a-Si0.55Mg0.45O1.55
functional: r2SCAN+rVV10
remark: a learned potential made the glass
constant-volume specific heat (harmonic approximation, 100 K): 0.276 J/(g K)
constant-volume specific heat (harmonic approximation, 150 K): 0.450 J/(g K)
constant-volume specific heat (harmonic approximation, 200 K): 0.592 J/(g K)
constant-volume specific heat (harmonic approximation, 250 K): 0.706 J/(g K)
constant-volume specific heat (harmonic approximation, 300 K): 0.798 J/(g K)
constant-volume specific heat (harmonic approximation, 400 K): 0.931 J/(g K)

a-Al0.71P0.29O1.79
functional: r2SCAN+rVV10
remark: a learned potential made the glass; this method failed its lab check; its conductivities tend to be low
AF thermal conductivity at 600 K: 1.32 W/(m K)

a-Te0.5As0.31Se0.19
functional: r2SCAN+rVV10
remark: a learned potential made the glass; this method failed its lab check; its conductivities tend to be low
harmonic Allen-Feldman heat conductivity at 300 K: 0.133 W/(m K)
thermal diffusivity α at 300 K: 0.108 mm²/s

a-Te0.4Si0.34Ge0.26
functional: r2SCAN+rVV10
remark: a learned potential made the glass
gravimetric density: 4.556 g/cc
Young's modulus of elasticity: 38.046 GPa
average coordination number: 3.203
mean nearest-neighbour bond distance: 2.520 Å
formation energy per atom (E_form): 0.101 eV/atom

a-Co0.58B0.24Si0.18
functional: r2SCAN
remark: a learned potential made the glass; this method failed its lab check
vibrational thermal conductivity at 300 K: 0.87 W/(m K)

a-Si3N4, Cu at an interstitial site, mean over sites
functional: HSE06
remark: this method failed its lab check in oxides; a learned potential made the glass
(+/0) thermodynamic transition level above the valence band edge: 2.76 eV
(+/0) thermodynamic transition level below the conduction band edge: 1.45 eV
(0/-) thermodynamic transition level above the valence band edge: 2.44 eV
(0/-) thermodynamic transition level below the conduction band edge: 1.77 eV
(+/-) thermodynamic transition level above the valence band edge: 2.60 eV
(+/-) thermodynamic transition level below the conduction band edge: 1.61 eV

a-Si0.67Al0.21Ge0.12O1.9
functional: r2SCAN with HSE06's shift
remark: a learned potential made the glass
calculated E_g (Tauc): 6.186 eV
index of refraction at 633 nm: 1.513

amorphous Ge34Se43Te23
functional: r2SCAN+rVV10
remark: a learned potential made the glass; this method failed its lab check; its conductivities tend to be low
harmonic Allen-Feldman heat conductivity at 300 K: 0.139 W/(m K)
thermal diffusivity α at 300 K: 0.110 mm²/s